| Formula | Symmetry | Case | Method | Remark | Result |
|---|---|---|---|---|---|
| tetragonal Al4V | No. 87 | - | HSE12s | - | volume 14.9 Å³/atom |
| tetragonal NiCrHf2 | No. 123 | on the lattice of Hf2CrPt | OFR2 | doubtful | magnetic moment 0.21 μB/atom |
| trigonal SnZrS2Se2 | No. 156 | +2.4% biaxial strain in the (0001) plane | LDA | - | hole mass (harmonic mean over directions) 0.569 m_e |
| tetragonal InFeO4 | No. 109 | - | r2SCAN | - | volume 11.0 Å³/atom |